With rev-vdW-DF2, we obtain for the reaction Rh(cod)(Cp)* → Rh(cod)* + (Cp)* on Rh(211) precovered with 1.1 (Cp) per nm² (1.78 nm² cell, cod: 1,5-cyclooctadiene) a Rh-C distance in the transition state (breaking bond) of 2.52 Å, a magnitude of the transition state's imaginary frequency (rigid slab) of 109 cm-1, a net Bader charge on the adsorbate in the transition state of -0.33 e and a zero-point correction to the forward barrier of -0.05 eV.